Calculated properties

DFT-r2SCAN predicts that La3Sn5 (Cmcm, No. 63) has a mean imaginary part of the interband dielectric function from 800 to 2500 nm of 34.
r2SCAN+rVV10 gives C28H18N4O8Zn2 (P-1) a N 2p orbital occupancy per atom of 3.5, a mean energy of the filled nitrogen 2p states measured from the valence band edge of -5.23 eV, a H 1s orbital occupancy per atom of 0.7, a mean energy of the filled hydrogen 1s states measured from the valence band edge of -5.85 eV, a Zn 3d orbital occupancy per atom of 9.9 and a mean energy of the filled zinc 3d states measured from the valence band edge of -4.29 eV.
DFT-r2SCAN gives MoPd2Pt (I4/mmm) an average Mo Bader charge of 1.11 e, an average Pd Bader charge of -0.23 e and an average Pt Bader charge of -0.66 e.
r2SCAN+rVV10 predicts that MnTe2S6 (C2/m, No. 12) has an elastic stiffness constant C11 of 29.1 GPa, an elastic stiffness constant C12 of 10.8 GPa, an elastic stiffness constant C13 of 14.6 GPa, an elastic stiffness constant C22 of 107 GPa, an elastic stiffness constant C23 of 25.0 GPa and an elastic stiffness constant C33 of 63.6 GPa.
DFT-r2SCAN gives Li6CuO4 (P4_2/nmc, No. 137) an electron eff. mass (ab plane) of 30 m0 and an electron effective mass along the c axis of 6.2 m0.
r2SCAN shifted to the HSE06 gap gives LiPO2F2 (C2/c) a n (E ∥ b, λ = 589 nm) of 1.38, a refractive index along the a axis at 589 nm of 1.38 and an index of refraction at 589 nm for light polarized perpendicular to the ab-plane of 1.39.
DFT-r2SCAN gives Y8CuGe5 (I-4, No. 82) a Vzz(Cu) of -7.23 ×10²¹ V/m², an electric field gradient asymmetry η at the copper nucleus of 0.00, a size of the Cu NMR quadrupolar coupling CQ of 38.4 MHz and a highest zero-field quadrupole resonance frequency of the Cu nuclei of 19.2 MHz.
DFT-r2SCAN predicts that Y4AuCSb (Cmcm, No. 63) has an interband ε2 at 3 eV of 9.6 and an interband ε2 at 5 eV of 7.6.